First-principles data

Q: What does DFT (r2SCAN) give for the (10-10) surface of V2GaC (space group P63/mmc) (ending in V2Ga over 2 C)?
A: The mean tensile surface stress (τ$_{11}$ + τ$_{22}$)/2 is 1.6 N/m.